rev-vdW-DF2 run on CCHCH(O)CHCHC/Ru(10-15) finished: d_min(C–Ru), adsorbate C to surface Ru = 1.99 Å, d_min(O–Ru), adsorbate O to surface Ru = 2.09 Å, longest C–C bond in the adsorbed species = 1.53 Å, intra-adsorbate C–O bond length = 1.45 Å